[r²SCAN+rVV10] Fr2CuBrCl3 (#107): number of electrons in occupied 3d states per Cu atom = 9.4, EF-referenced center of mass of the occupied Cu 3d partial DOS = -2.38 eV, number of electrons in occupied 4p states per Br atom = 5.6, EF-referenced center of mass of the occupied Br 4p partial DOS = -1.94 eV, number of electrons in occupied 3p states per Cl atom = 5.7, EF-referenced center of mass of the occupied Cl 3p partial DOS = -2.24 eV
[DFT (r2SCAN)] Cu5GeP (#123): number of electrons in occupied 3d states per Cu atom = 9.7, EF-referenced center of mass of the occupied Cu 3d partial DOS = -3.48 eV, number of electrons in occupied 4s states per Ge atom = 1.6, EF-referenced center of mass of the occupied Ge 4s partial DOS = -9.28 eV, number of electrons in occupied 4p states per Ge atom = 3.6, EF-referenced center of mass of the occupied Ge 4p partial DOS = -4.04 eV
[DFT (r2SCAN)] Pd3BiSb2 (#63): number of electrons in occupied 4d states per Pd atom = 9.3, EF-referenced center of mass of the occupied Pd 4d partial DOS = -3.43 eV, number of electrons in occupied 6s states per Bi atom = 1.8, EF-referenced center of mass of the occupied Bi 6s partial DOS = -11.06 eV, number of electrons in occupied 6p states per Bi atom = 3.1, EF-referenced center of mass of the occupied Bi 6p partial DOS = -3.32 eV
[r²SCAN+U] CoPuF6 (R-3): number of electrons in occupied 3d states per Co atom = 7.1, DOS-weighted average of E − E_VBM over occupied Co 3d states = -2.09 eV, number of electrons in occupied 6d states per Pu atom = 1.1, DOS-weighted average of E − E_VBM over occupied Pu 6d states = -4.52 eV, number of electrons in occupied 5f states per Pu atom = 4.6, DOS-weighted average of E − E_VBM over occupied Pu 5f states = -1.83 eV
[DFT (r2SCAN)] In2Sn (#166): number of electrons in occupied 5s states per In atom = 1.3, EF-referenced center of mass of the occupied In 5s partial DOS = -4.81 eV, number of electrons in occupied 5p states per In atom = 1.7, EF-referenced center of mass of the occupied In 5p partial DOS = -3.49 eV, number of electrons in occupied 5s states per Sn atom = 1.4, EF-referenced center of mass of the occupied Sn 5s partial DOS = -6.75 eV
[DFT (r2SCAN)] Ba3Pd4In2 (#12): number of electrons in occupied 5p states per In atom = 2.4, EF-referenced center of mass of the occupied In 5p partial DOS = -2.19 eV
[DFT (r2SCAN)] Cs2ThO3 (#12): number of electrons in occupied 2p states per O atom = 4.9, DOS-weighted average of E − E_VBM over occupied O 2p states = -1.08 eV
[DFT (r2SCAN)] Nd2Zn15Ge2 (#166): number of electrons in occupied 4p states per Ge atom = 3.4, EF-referenced center of mass of the occupied Ge 4p partial DOS = -4.02 eV